Simulation summary

- Al4CuPd2 [P4/mmm, no. 123]: r²SCAN average DOS within approximately ±0.2 eV of the Fermi level 0.270 states/eV per atom